DFT results

NiCo3GeSi3 (space group R3)
functional: PBEsol
bulk modulus B<sub>0</sub>: 218 GPa

tetragonal Ge1 Lu1 S1 (space group P4/nmm, #129)
functional: PBEsol
bulk modulus B<sub>0</sub>: 92 GPa

Zr3TaN (space group Pm-3m)
functional: SevenNet-0 (machine-learned potential)
bulk modulus B<sub>0</sub>: 147 GPa

tetragonal Ag1 W4 (space group I4/mmm, #139)
functional: PBEsol
bulk modulus B<sub>0</sub>: 251 GPa

Ta10CoCu (space group C2/m)
functional: EAM (force field)
bulk modulus B<sub>0</sub>: 162 GPa

triclinic Ge1 Mg1 S3 Se1 Zn1 (space group P1, #1)
functional: PBEsol
bulk modulus B<sub>0</sub>: 40 GPa

Sr5CaMg2Ag4 (space group I4/mmm)
functional: r2SCAN
bulk modulus B<sub>0</sub>: 27 GPa

trigonal Bi2 Mn1 O6 (space group P-31m, #162)
functional: PET-OMat-S (machine-learned potential)
remark: not the ground state
bulk modulus B<sub>0</sub>: 90 GPa

trigonal ordered In<sub>0.5</sub>Ga<sub>0.5</sub>S<sub>0.75</sub>Se<sub>0.25</sub> (space group P3m1, #156)
functional: PET-MAD-S 1.6+D3(BJ) (machine-learned potential)
bulk modulus B<sub>0</sub>: 34 GPa

tetragonal Cl4 Cs1 Tl1 Zn1 (space group I4mm, #107)
functional: LDA
bulk modulus B<sub>0</sub>: 28 GPa

trigonal As2 C2 Ti3 W1 (space group P3m1, #156)
functional: PBEsol
bulk modulus B<sub>0</sub>: 205 GPa

tetragonal Ga1 O2 Rb1 (space group I-42d, #122)
functional: MACE-MPA-0 (machine-learned potential)
bulk modulus B<sub>0</sub>: 61 GPa

tetragonal ordered Mg<sub>0.5</sub>Zn<sub>0.5</sub>SiAs<sub>2</sub> (space group I-4, #82)
functional: PBEsol
bulk modulus B<sub>0</sub>: 68 GPa

orthorhombic Au1 B1 Hg2 S2 Se2 (space group Pmn2<sub>1</sub>, #31)
functional: PBEsol
bulk modulus B<sub>0</sub>: 55 GPa

cubic Mo2 Nb1 Ru1 (space group F-43m, #216)
functional: HSE06
bulk modulus B<sub>0</sub>: 275 GPa

Mg2In3 (space group R-3m)
functional: AM05
bulk modulus B<sub>0</sub>: 43 GPa

monoclinic ordered LaHf<sub>0.5</sub>Zr<sub>0.5</sub>NO<sub>2</sub> (space group C2, #5)
functional: SevenNet-0 (machine-learned potential)
bulk modulus B<sub>0</sub>: 158 GPa

tetragonal Li1 Na2 S4 Ta1 (space group P-42m, #111)
functional: PBEsol
bulk modulus B<sub>0</sub>: 10 GPa

monoclinic Ba3 Cd2 Mg1 O6 (space group C2, #5)
functional: PBEsol
bulk modulus B<sub>0</sub>: 74 GPa

cubic Au1 In1 Ni1 (space group F-43m, #216)
functional: PET-OMat-S (machine-learned potential)
bulk modulus B<sub>0</sub>: 100 GPa

monoclinic Ca6 Se3 Te2 (space group C2/m, #12)
functional: LDA
bulk modulus B<sub>0</sub>: 43 GPa

tetragonal Fe1 Rh2 Zr3 (space group P4/mmm, #123)
functional: PBEsol
bulk modulus B<sub>0</sub>: 169 GPa

LaGd2In (space group P4/mmm)
functional: MACE-MPA-0 (machine-learned potential)
remark: not the ground state
bulk modulus B<sub>0</sub>: 46 GPa

tetragonal Au1 Ga5 Te8 (space group P-42m, #111)
functional: PET-OMat-S (machine-learned potential)
bulk modulus B<sub>0</sub>: 28 GPa